Computed values

Within HSE06//r2SCAN+rVV10, the reaction O(surface) + 1/2 S2(g) → S(surface) + 1/2 O2(g) on amorphous Al$_{2}$O$_{3}$ with 5.4 S-for-O substitutions per nm² on its originally clean surface (surface unit cell of 1.11 nm²) (remark: not checked against measurements; a rebuilt layer, which a real surface needn't reach; one patch of a glass that a learned potential made) is found to have an average reaction energy from zero to this coverage of 2.19 eV.